| Formula | Symmetry | System | Theory | Remark | Huang–Rhys S of the final charge state 0 after a vertical transition at the geometry of charge state -1 | Effective phonon energy ħΩ in charge state 0, along the 0/-1 configuration coordinate [meV] | Huang–Rhys S of the final charge state -1 after a vertical transition at the geometry of charge state 0 | Effective phonon energy ħΩ in charge state -1, along the 0/-1 configuration coordinate [meV] |
|---|---|---|---|---|---|---|---|---|
| α-quartz SiO2 | P3221 | vacancy of O next to a vacancy of Si, net spin 0 μB at charge 0 and 1 μB at charge -1, in a metastable form at charge -1 | DFT-HSE06 | a lower electronic state was found; one vibration describes it poorly; such values missed their lab check | 79 | 37 | 250 | 16 |